Simulation summary

We ran PBEsol+DMFT on 1T-NiTe2 [P-3m1] and found that its maximum dynamically screened moment of a d shell in the paramagnetic state is 0.069 μ_B, its max. d-shell μ_inst is 1.008 μ_B and its quasiparticle mass renormalisation is 1.133.

We ran PBEsol+DMFT on RuAl2 [Pnma] and found that its maximum dynamically screened moment of a d shell in the paramagnetic state is 0.084 μ_B, its max. d-shell μ_inst is 1.390 μ_B and its quasiparticle mass renormalisation is 1.102.

We ran PBEsol+DMFT on anti-NiAs-type NbN (+1% biaxial strain in the (11-20) plane) and found that its maximum dynamically screened moment of a d shell in the paramagnetic state is 0.000 μ_B, its max. d-shell μ_inst is 1.566 μ_B and its quasiparticle mass renormalisation is 1.075.

We ran PBEsol+DMFT on HfMoSe2Te2 [P-6m2, hexagonal] and found that its maximum dynamically screened moment of a d shell in the paramagnetic state is 0.109 μ_B, its max. d-shell μ_inst is 1.820 μ_B and its quasiparticle mass renormalisation is 1.055.

When Ti4N [Pm-3m, cubic] is calculated with PBEsol+DMFT, the maximum dynamically screened moment of a d shell in the paramagnetic state is 0.353 μ_B, the max. d-shell μ_inst is 1.716 μ_B and the quasiparticle mass renormalisation is 1.272.

We ran PBEsol+DMFT on Mn6N [P-31m, trigonal] (-1.6% biaxial strain in the (0001) plane) and found that its maximum dynamically screened moment of a d shell in the paramagnetic state is 0.533 μ_B, its max. d-shell μ_inst is 2.123 μ_B and its quasiparticle mass renormalisation is 1.699.

When YCo2SiAs [I4mm, tetragonal] is calculated with PBEsol+DMFT, the maximum dynamically screened moment of a d shell in the paramagnetic state is 0.347 μ_B, the max. d-shell μ_inst is 1.395 μ_B and the quasiparticle mass renormalisation is 1.613.

We ran PBEsol+DMFT on MnAg2AuS4 [I-42m, tetragonal] and found that its maximum dynamically screened moment of a d shell in the paramagnetic state is 2.127 μ_B and its max. d-shell μ_inst is 2.732 μ_B.